alpha-cristobalite SiO2 (101) surface carrying 4.9 × 10¹⁴ single silanols/cm², band of the symmetric C-H stretch of CH3 bonded to Si (2 modes per cell) at the reacting site after the step O-H* + SiMe3(OMe) → O-SiMe2(OMe)* + CH4, in-plane cell area of 1.6 nm² | PBEsol (remark: not checked against measurements; the product may have lower forms) | surface-normal component of the infrared intensity per cell: 3.4 km/mol
otherwise H-covered Si(001)-2×1, band of the Si-Ge stretch of GeH3 bonded to Si (mixed with the motion of the slab's own bonds; one mode per cell) at the reacting site after the step Ge2H6(g) → GeH3* + GeH3* (at the two atoms of one dimer (bare Si and bare Sn)), 2.4 nm² cell | r2SCAN+rVV10 (remark: not checked against measurements; the product may have lower forms; less sure, as it couples to atoms that were held) | surface-normal component of the infrared intensity per cell: 0.1 km/mol